DFT results

According to r2SCAN meta-GGA, a Zn atom (bonded to 4 O; 3.13 Å from the defect) at interstitial H (charge -1; as H on metal; nearest metals Zn at 1.7 Å, Ga at 1.7 Å, Zn at 2.7 Å, Zn at 3.0 Å and Zn at 3.1 Å) in amorphous GaZnO_x (Ga/Zn = 1/2) (remark: such values missed their lab check; a learned potential made the glass; usually not the lowest form at this charge) has a nuclear quadrupole coupling constant C_Q of ⁶⁷Zn of -13.9 MHz and an asymmetry parameter of the nuclear quadrupole interaction of 0.75.
According to LAK on r2SCAN geometries, a Zn atom (bonded to 4 O; 3.53 Å from the defect) at interstitial H (charge -1; as a hydroxyl; nearest metals Zn at 2.4 Å, Zn at 2.5 Å, Zn at 2.5 Å, Zn at 2.5 Å and In at 3.1 Å) in amorphous In-Zn oxide (In:Zn = 1:2) (remark: such values missed their lab check; a learned potential made the glass; it may ionize in a larger cell; metals trap two of the electrons, and in HSE06 such forms are almost never as stable as charge +1; includes a lasting rearrangement of the glass) has a nuclear quadrupole coupling constant C_Q of ⁶⁷Zn of 25.1 MHz.
According to r2SCAN meta-GGA, a Zn atom (bonded to 4 O; 3.16 Å from the defect) at an O vacancy with one H 2.2 Å away (charge -1; as H on metal; the missing O was bonded to 1 Ga and 2 Zn; the metals nearest to the vacant site are In at 1.6 Å, In at 1.8 Å, Ga at 2.5 Å, Zn at 2.6 Å and Zn at 3.2 Å) in amorphous phase of In-Ga-Zn-O with 2:1:3 cation stoichiometry (remark: such values missed their lab check; a learned potential made the glass; the structure isn't a minimum in HSE06; metals trap two of the electrons, and in HSE06 such forms are almost never as stable as charge +1; includes a lasting rearrangement of the glass) has a nuclear quadrupole coupling constant C_Q of ⁶⁷Zn of 20.4 MHz and an asymmetry parameter of the nuclear quadrupole interaction of 0.57.
According to HSE06 on r2SCAN geometries, a Zn atom (bonded to 4 O; 3.12 Å from the defect) at an O vacancy (charge +2; the missing O was bonded to 1 In and 2 Zn; nearest metals In at 2.1 Å, Zn at 2.3 Å, Zn at 2.4 Å, Zn at 3.1 Å and Zn at 3.1 Å) in amorphous InZnO_x (In/Zn = 1/5) (remark: such values missed their lab check; a learned potential made the glass) has a nuclear quadrupole coupling constant C_Q of ⁶⁷Zn of -10.4 MHz.
According to r2SCAN meta-GGA, a Zn atom (neighbours O at 1.92, 2.06 and 2.19 Å; H at 1.65 Å; nearest metal Ga at 2.68 Å; 1.65 Å from the defect) at an O vacancy with one H 2.8 Å away (charge -1; as H on metal; the missing O was bonded to 2 Ga and 1 Zn; the metals nearest to the vacant site are Ga at 1.5 Å, Zn at 1.9 Å, Ga at 2.1 Å, Zn at 3.3 Å and Ga at 3.4 Å) in amorphous GaZnO_x (Ga/Zn = 1/1) (remark: such values missed their lab check; a learned potential made the glass; metals trap two of the electrons) has a nuclear quadrupole coupling constant C_Q of ⁶⁷Zn of 41.3 MHz and an asymmetry parameter of the nuclear quadrupole interaction of 0.58.
According to LAK on r2SCAN geometries, a Zn atom (bonded to 5 O; to 4 O without the defect; 2.51 Å from the defect) at interstitial H (charge +1; as a hydroxyl; nearest metals Zn at 2.4 Å, Zn at 2.4 Å, Zn at 2.5 Å, Zn at 2.5 Å and Zn at 2.7 Å) in amorphous Ga-Zn oxide (Ga:Zn = 1:5) (remark: such values missed their lab check; a learned potential made the glass) has a nuclear quadrupole coupling constant C_Q of ⁶⁷Zn of -20.4 MHz.
At the LAK on r2SCAN geometries level, a Zn atom (bonded to 5 O; to 4 O without the defect; 2.90 Å from the defect) at interstitial H (charge -1; as a hydroxyl; nearest metals In at 2.6 Å, Zn at 2.7 Å, In at 2.7 Å, Zn at 2.9 Å and Zn at 2.9 Å) in amorphous InZnO_x (In/Zn = 1/3) (remark: such values missed their lab check; a learned potential made the glass; it may ionize in a larger cell; metals trap two of the electrons, and in HSE06 such forms are almost never as stable as charge +1; includes a lasting rearrangement of the glass; the sign means little, as η is near 1) shows a nuclear quadrupole coupling constant C_Q of ⁶⁷Zn of 27.7 MHz.